## adsorbed H atom on the Si-terminated CoSi2(111) surface precovered with 1.8 PF3/nm², lateral cell area: 1.12 nm²
rev-vdW-DF2 results
shortest bond from adsorbate H to surface Co: 1.61 Å
shortest bond from adsorbate H to surface Si: 1.72 Å